Compound & Symmetry & Method & Result \\
\hline
CuAlOSe & P2$_1$/c, #14 & hybrid DFT (HSE06) & calculated least direct gap 2.19 eV; calculated band gap with spin-orbit coupling 2.13 eV \\
Cu$_{16}$Mg$_7$PdGe$_8$Te$_{32}$ & I-42m, #121 & r2SCAN+rVV10 & formation energy -0.28 eV per atom \\